{"compound": "hydrolytic Si–N scission by the acid H3O⁺(aq) in a Si(NHSiH3)(OH)2-NHSiH3 cluster representing silicon nitride", "system": "3 additional explicit waters, etchant concentration 1 mol/L, associative mechanism, alternative to the lowest-energy path located", "method": "ωB97M-V/C-PCM//B3LYP-D4", "remark": "this method missed its lab check; ωB97M-V's Si-N barriers are far below those from measured etch rates", "overall free-energy barrier ΔG‡ (25 °C, largest climb from the reactants or any earlier minimum) [kJ mol⁻¹]": 49.1}
{"compound": "amorphous WO3 with 4.1 OH per nm² (a model of tungsten's native oxide)", "system": "reaction OH* + BuPO3H2 → O2P(OH)Bu* + H2O (BuPO3H2 = butylphosphonic acid), 1.46 nm² cell", "method": "optB88-vdW//r2SCAN+rVV10", "remark": "r2SCAN+rVV10 missed its lab check on barriers; from a constrained structure, not a true saddle; one patch of a glass that a learned potential made", "activation energy E_a referenced to the adsorbed state [eV]": 1.08, "transition-state level, with the zero of energy at the separated reactants [eV]": -0.66}
{"compound": "F_O in amorphous In-Ga-Zn-O (In:Ga:Zn = 1:2:1)", "system": "originally four-coordinate O site, 1.99 Å to Zn, 2.16 Å to In, 2.18 Å to Ga, 2.23 Å to In, Fermi level at the bottom of the conduction band, ½F2 and ½O2 as references", "method": "HISS", "remark": "a learned potential made the glass; not checked against measurements; one site in one model", "E_form, charge state +1 [eV]": -0.85}
{"compound": "gas-phase reaction SiMe3Cl + HF → SiMe3F + HCl", "method": "transition-state theory on ωB97M-V//PBE0-D3(BJ)", "remark": "not checked against measurements; the barrier from the reactants' complex may be much higher", "log10(k′/s⁻¹), with k′ the pseudo-first-order rate constant at 100 Pa co-reactant and 200 °C": -8.8, "log10(k′/s⁻¹), with k′ the pseudo-first-order rate constant at 100 Pa co-reactant and 300 °C": -6.7, "log10(k′/s⁻¹), with k′ the pseudo-first-order rate constant at 100 Pa co-reactant and 400 °C": -5.3}
{"compound": "rhombohedral ZnInGaO4", "space_group": "#160", "system": "Hf_Zn, ordered model, q = +2, n_def = 1×10²⁰ cm⁻³, without phonon-carrier scattering", "method": "PBEsol (partly with r2SCAN force constants) + T-matrix and Boltzmann transport", "remark": "the same calculation in r2SCAN missed its lab check on dopants that give free carriers; the defect's scattering is probably a little low; the real, disordered material conducts heat much less well", "average rate of phonon scattering by defects at 0.5 THz [ns⁻¹]": 0.032, "average rate of phonon scattering by defects at 1 THz [ns⁻¹]": 0.59, "average rate of phonon scattering by defects at 1.5 THz [ns⁻¹]": 4.0, "average rate of phonon scattering by defects at 2 THz [ns⁻¹]": 27, "average rate of phonon scattering by defects at 3 THz [ns⁻¹]": 62, "average rate of phonon scattering by defects at 4 THz [ns⁻¹]": 54}
{"compound": "threefold-coordinated Si with two C and one N neighbours and an unpaired dangling bond, near the nitrided SiO2/4H-SiC(11-20) interface", "system": "0.6 Å into the 4H-SiC from interface 2, total charge +1, reaction: Si-H + H in a bond of the channel → bare Si + H2", "method": "r2SCAN + transition-state theory with a kT/h prefactor", "remark": "one path at one site in one model; the bonds that change differ from those named; the same calculation in HSE06 missed its lab check", "log₁₀ of the forward reaction rate (s⁻¹) including zero-point energy at 125 °C": 2.4, "log₁₀ of the forward reaction rate (s⁻¹) including zero-point energy at 400 °C": 6.9, "log10 of the backward rate constant in s⁻¹, including ZPE correction, at 125 °C": 0.1, "log10 of the backward rate constant in s⁻¹, including ZPE correction, at 400 °C": 5.6}
{"compound": "CpH adsorbed on Si-terminated CoSi2(111)", "method": "RPBE//rev-vdW-DF2", "remark": "the same calculation in rev-vdW-DF2 missed its lab check", "ΔE_ads (negative for stable adsorption) [eV]": 0.15, "E_f (vs. CH4(g), H2(g)) [eV]": 6.65}
{"compound": "clean molybdenum (110) surface", "system": "reaction HfCl4 → HfCl3* + Cl* at a full inhibitor layer of ethanol (bound by EtOH → C2H5O* + ½ H2; 5.9 per nm²), less one molecule per cell,, A = 1.54 nm² per cell", "method": "r2SCAN+rVV10", "remark": "not checked against measurements; the inhibitors move aside, over an unknown barrier; the reference layer relaxed to a lower form", "ΔE_rxn (separated reactants → adsorbed products) [eV]": -0.97}
{"compound": "amorphous In-Ga-Zn-O (In:Ga:Zn = 5:1:3)", "system": "O atom (bonded to 2 In and 2 Zn; 2.77 Å from the defect) at an O vacancy holding one H (charge -1; as H on metal; the missing O was bonded to 3 In and 1 Zn; nearest metals In at 1.7 Å, Zn at 2.1 Å, In at 2.5 Å, In at 2.6 Å and In at 3.4 Å)", "method": "HSE06 on r2SCAN geometries", "remark": "such values missed their lab check; a learned potential made the glass; it may ionize in a larger cell; metals trap two of the electrons, and in HSE06 such forms are almost never as stable as charge +1", "NQCC C_Q for ¹⁷O [MHz]": -3.76}
{"compound": "surface-bound MoOCl on (10-11)-oriented hexagonal MoSi2 with silicon termination", "method": "detailed balance with unit sticking on r2SCAN+rVV10//rev-vdW-DF2", "remark": "the same calculation in rev-vdW-DF2 missed its lab check on binding energies", "log₁₀ of the desorption rate coefficient in s⁻¹ at 200 °C": -36.7, "log₁₀ of the desorption rate coefficient in s⁻¹ at 300 °C": -27.0, "log₁₀ of the desorption rate coefficient in s⁻¹ at 400 °C": -20.2}
{"compound": "amorphous GaZnO_x (Ga/Zn = 2/1)", "system": "O atom (bonded to 2 Ga and 1 Zn; 3.83 Å from the defect) at interstitial H (charge -1; as a hydroxyl; nearest metals Ga at 2.5 Å, Ga at 2.5 Å, Zn at 2.9 Å, Ga at 3.0 Å and Ga at 3.2 Å)", "method": "LAK on r2SCAN geometries", "remark": "such values missed their lab check; a learned potential made the glass; metals trap two of the electrons, and in HSE06 such forms are almost never as stable as charge +1; includes a lasting rearrangement of the glass", "NQCC C_Q for ¹⁷O [MHz]": 4.58}
{"compound": "trigonal SiO2", "space_group": "#152", "system": "alpha-quartz, compressed in the [0001] direction with the remaining stresses relaxed to zero", "method": "RPBE", "remark": "past the first instability in r2SCAN", "true compressive stress at 14% compression [GPa]": 11.8, "true compressive stress at 16% compression [GPa]": 12.9, "true compressive stress at 18% compression [GPa]": 13.8, "true compressive stress at 20% compression [GPa]": 14.3, "true compressive stress at 22% compression [GPa]": 14.6}